Calculated properties

Task: estimate the r2SCAN result for Cu3Sn2Sb (10-10) (space group P6_3/mmc).
Answer: surface formation energy 0.68 J/m2